DFT results

* 1T-SnSe2 (P-3m1): r²SCAN calculated band gap 0.60 eV [measured: band gap = 0.97 eV (trigonal, indirect)]